Computed values

* O-covered Ir(100) surface (atomic O adlayer), lateral cell area: 1.19 nm²: rev-vdW-DF2 work function at a coverage of 14.3 per nm² 7.54 eV, average Bader charge per adsorbate at a coverage of 14.3 nm⁻² -0.62 e, work function at a coverage of 15.9 per nm² 7.54 eV, average Bader charge per adsorbate at a coverage of 15.9 nm⁻² -0.59 e
* Ni in Fm-3m, free-standing 0.52 nm thick (100) film, 3 atomic layers: r2SCAN on rescaled PBEsol geometries (remark: this method missed its lab check on elements' work functions) work function 4.92 eV
* Ag in Fm-3m, free-standing 0.71 nm thick (111) film, 3 atomic layers, with 6.9 H atoms/nm² adsorbed in an ordered layer on the top face: r²SCAN (remark: this method missed its lab check on elements' work functions; the adsorbed layer is unstable against desorbing as molecules) mean work function φ (upper and lower surfaces) 4.52 eV
* HCOO on Rh(100), lateral cell area: 1.16 nm²: rev-vdW-DF2 work function at a coverage of 8.6 per nm² 6.02 eV, average Bader charge per adsorbate at a coverage of 8.6 nm⁻² -0.46 e, work function at a coverage of 10.3 per nm² 7.14 eV, average Bader charge per adsorbate at a coverage of 10.3 nm⁻² -0.43 e